Computed values

At the r2SCAN level, LaNi4Pt in Cmmm shows a ΔH_f of -0.45 eV atom⁻¹. According to r2SCAN, LiAc2TaO6 in P21/c has a ΔH_f of -3.40 eV atom⁻¹. According to r2SCAN+rVV10, PbTi4(PO4)6 in R-3 has a ΔH_f of -2.75 eV atom⁻¹. According to r2SCAN, Li2(BF4)F in I41/amd has a ΔH_f of -3.15 eV atom⁻¹.